Computed values

1. Sr3WO6 (tristrontium tungstate) (space group No. 9): r²SCAN, an upper bound E_nonpolar − E_polar 1.2 meV/atom, polarization switching barrier 18.8 meV/atom